Computed values

* Al₅Ir₂Y (Immm, No. 71): r²SCAN shortest Ir–Al distance 2.41 Å, shortest Y–Ir distance 3.14 Å
* GaZr₄Ge (P4/mcc, No. 124): r²SCAN dNN(Ga–Ga) 2.71 Å, dNN(Ge–Ge) 2.71 Å, shortest Zr–Ge distance 2.87 Å
* SnGe₃Cl₈ (P1, No. 1): r2SCAN+rVV10 shortest Ge–Cl distance 2.28 Å, shortest Sn–Cl distance 2.50 Å
* MnHg₄Se₅ (I4̄, No. 82): r2SCAN+rVV10 shortest Mn–Se distance 2.52 Å, shortest Hg–Se distance 2.65 Å
* Ga₃CoSc₃ (C2/m, No. 12): r²SCAN shortest Co–Ga distance 2.34 Å, dNN(Ga–Ga) 2.52 Å, shortest Sc–Ga distance 2.79 Å
* RbCO (I4/mmm, No. 139): r²SCAN dNN(C–C) 1.23 Å, shortest C–O distance 1.30 Å, shortest Rb–O distance 2.78 Å
* Re₂RbO₂F₉ (P2/c, No. 13): r2SCAN+rVV10 shortest Re–O distance 1.66 Å, shortest Re–F distance 1.87 Å, shortest Rb–F distance 2.85 Å
* SnZnPt (Pnma, No. 62): r²SCAN shortest Pt–Zn distance 2.58 Å, shortest Pt–Sn distance 2.64 Å
* orthorhombic Re₂U: r²SCAN dNN(Re–Re) 2.55 Å, shortest U–Re distance 2.94 Å
* VAlNd₂O₆ (P2₁/c, No. 14): r2SCAN+U shortest Al–O distance 1.90 Å, shortest V–O distance 1.98 Å, shortest Nd–O distance 2.35 Å
* C₁₅H₂₄Cl₂FeN₂₄O₈ (R3, No. 146): r2SCAN+rVV10 shortest C–H distance 1.08 Å, dNN(N–N) 1.31 Å, shortest C–N distance 1.32 Å, shortest O–Cl distance 1.44 Å, shortest Fe–N distance 1.95 Å
* Y₃Se₂S (P3̄m1, No. 164): r²SCAN shortest Y–S distance 2.76 Å, shortest Y–Se distance 2.87 Å
* C7H3NO6U (P21/c): r2SCAN+rVV10 shortest C–H distance 1.08 Å, shortest C–O distance 1.26 Å, shortest C–N distance 1.34 Å, dNN(C–C) 1.38 Å, shortest U–O distance 1.77 Å
* Ni₄MnY (Cmmm, No. 65): r²SCAN dNN(Ni–Ni) 2.43 Å, shortest Mn–Ni distance 2.45 Å, shortest Y–Ni distance 2.77 Å
* Cu₃RhMg₂ (R3̄m, No. 166): r²SCAN dNN(Cu–Cu) 2.41 Å, shortest Rh–Cu distance 2.56 Å, shortest Mg–Rh distance 2.83 Å
* Zn₃CuBa₃ (C2/m, No. 12): r²SCAN shortest Cu–Zn distance 2.53 Å, dNN(Zn–Zn) 2.84 Å, shortest Ba–Zn distance 3.24 Å